DFT results

With DFT (r2SCAN), we obtain for MgLa₂SiO₆ (space group I4/m, tetragonal) an atomic volume of 11.0 Å³/atom.